Simulation summary

monoclinic Ga₂O₃, Mn_Ga, charge -1, spin 5/2, on the Ga site with 6 O at a mean 2.00 Å, about Cs symmetry, nucleus: O with 2 Ga at 1.80 Å and 1 Mn at 2.06 Å, 2.06 Å from the atom with the most spin
functional: DD-PBE0 on HSE06 geometries
isotropic ¹⁷O hyperfine coupling a: -10.5 MHz
axial ¹⁷O hyperfine coupling b (A∥ = a + 2b): -0.86 MHz
quadrupole coupling eQVzz/h of ¹⁷O: 5.73 MHz
net spin on the atom (in its Voronoi cell): 0.056 electrons

zircon-type HfSiO₄, B_Si–Si_Hf, charge -2, spin 1/2, about Cs symmetry, nucleus: O with 2 Si at 1.63 to 1.80 Å and 1 Hf at 2.38 Å, 1.8 Å from the atom with the most spin
functional: DFT-HSE06
isotropic ¹⁷O hyperfine coupling a: -109 MHz
axial ¹⁷O hyperfine coupling b (A∥ = a + 2b): -7.08 MHz
quadrupole coupling eQVzz/h of ¹⁷O: -4.39 MHz
field-gradient asymmetry η: 0.89
net spin on the atom (in its Voronoi cell): 0.053 electrons
net s spin on the atom (in its PAW sphere): 0.012 electrons

rutile GeO₂ (P4₂/mnm, No. 136), Ru_Ge, charge +1, spin 3/2, about D2h symmetry, nucleus: O with 2 Ge at 1.90 to 1.95 Å and 1 Ru at 1.91 Å, 1.91 Å from the atom with the most spin, mean of 4 alike
functional: DD-PBE0 on HSE06 geometries
isotropic ¹⁷O hyperfine coupling a: -3.71 MHz
axial ¹⁷O hyperfine coupling b (A∥ = a + 2b): -6.29 MHz
quadrupole coupling eQVzz/h of ¹⁷O: 6.35 MHz
net spin on the atom (in its Voronoi cell): 0.143 electrons

α-Al2O3 (R-3c), Ga on Al's site next to interstitial Cu, charge 0, spin 1/2, about C3 symmetry, nucleus: O with 3 Al at 1.84 to 2.04 Å and 1 Ga at 1.92 Å, 1.92 Å from the atom with the most spin, mean of 3 alike
functional: DFT-HSE06
remark: this charge is never the stable one
isotropic ¹⁷O hyperfine coupling a: -39.4 MHz
axial ¹⁷O hyperfine coupling b (A∥ = a + 2b): -5.78 MHz
quadrupole coupling eQVzz/h of ¹⁷O: 2.82 MHz
field-gradient asymmetry η: 0.15
net spin on the atom (in its Voronoi cell): 0.034 electrons
net s spin on the atom (in its PAW sphere): 0.004 electrons

monoclinic ZrO2 (P21/c), Ge on Zr's site next to a vacancy of O, charge -1, spin 1/2, on the O site with 3 Zr at a mean 2.09 Å, about C1 symmetry, nucleus: O with 1 Ge at 1.88 Å and 2 Zr at 2.05 to 2.16 Å, 1.88 Å from the atom with the most spin
functional: DD-PBE0 on HSE06 geometries
isotropic ¹⁷O hyperfine coupling a: -18.1 MHz
axial ¹⁷O hyperfine coupling b (A∥ = a + 2b): -5.64 MHz
quadrupole coupling eQVzz/h of ¹⁷O: -3.30 MHz
net spin on the atom (in its Voronoi cell): 0.036 electrons

ordered Hf₀.₅Zr₀.₅O₂ (Pc, No. 7), Au_Hf, polar orthorhombic phase, Hf and Zr in alternate (001) planes, charge 0, spin 1/2, about C1 symmetry, nucleus: O with 2 Zr at 2.07 to 2.16 Å and 1 Hf at 2.12 Å, 4.45 Å from the atom with the most spin
functional: PBEsol on HSE06 geometries
isotropic ¹⁷O hyperfine coupling a: -16.5 MHz
axial ¹⁷O hyperfine coupling b (A∥ = a + 2b): -10.1 MHz
quadrupole coupling eQVzz/h of ¹⁷O: -1.64 MHz
net spin on the atom (in its Voronoi cell): 0.067 electrons

MgO (Fm3̄m, No. 225), Sc_Mg–V_Mg, charge +1, spin 1, about C2v symmetry, nucleus: O with 5 Mg at 2.04 to 2.08 Å, 3.04 Å from the atom with the most spin, mean of 2 alike
functional: DD-PBE0 on HSE06 geometries
remark: HSE06, which gave the structure, may spread the hole too far
isotropic ¹⁷O hyperfine coupling a: -5.79 MHz
axial ¹⁷O hyperfine coupling b (A∥ = a + 2b): -5.72 MHz
quadrupole coupling eQVzz/h of ¹⁷O: -0.83 MHz
net spin on the atom (in its Voronoi cell): 0.073 electrons

baddeleyite-type HfO₂, Al_Hf–Zr_Hf, charge 0, spin 1/2, about C1 symmetry, nucleus: O with 3 Hf at 2.02 to 2.16 Å, 2.93 Å from the atom with the most spin
functional: DD-PBE0 on HSE06 geometries
remark: a lower, rearranged state exists
isotropic ¹⁷O hyperfine coupling a: -3.67 MHz
axial ¹⁷O hyperfine coupling b (A∥ = a + 2b): -4.41 MHz
quadrupole coupling eQVzz/h of ¹⁷O: -0.98 MHz
net spin on the atom (in its Voronoi cell): 0.024 electrons

B4 ZnO, Rh_Zn, charge +2, spin 1/2, about Cs symmetry, nucleus: O with 4 Zn at 1.94 to 1.98 Å, 4.95 Å from the atom with the most spin, mean of 2 alike
functional: DD-PBE0 on HSE06 geometries
isotropic ¹⁷O hyperfine coupling a: -3.07 MHz
axial ¹⁷O hyperfine coupling b (A∥ = a + 2b): -1.37 MHz
quadrupole coupling eQVzz/h of ¹⁷O: -0.46 MHz
net spin on the atom (in its Voronoi cell): 0.008 electrons

quartz (SiO₂) (P3₂21, No. 154), Ge_Si–S_O, charge -1, spin 1/2, about C1 symmetry, nucleus: O with 2 Si at 1.61 Å, 3.42 Å from the atom with the most spin
functional: DD-PBE0 on HSE06 geometries
remark: a lower, rearranged state exists
isotropic ¹⁷O hyperfine coupling a: -7.92 MHz
axial ¹⁷O hyperfine coupling b (A∥ = a + 2b): -0.88 MHz
quadrupole coupling eQVzz/h of ¹⁷O: -5.59 MHz
net spin on the atom (in its Voronoi cell): 0.017 electrons